According to band alignment (HSE06, as a correction to r2SCAN+rVV10), the (110) surface plane of ordered Mg₀.₂₅Zn₀.₇₅Te (I4̄2m, No. 121) (against: ZnTe) has a HSE06 conduction band offset relative to ZnTe of -0.07 eV, a valence-band discontinuity ΔE_v seen by holes from ZnTe (HSE06 hybrid functional) of 0.20 eV and a barrier height min(Φ_e, Φ_h) from ZnTe at the HSE06 level of -0.07 eV.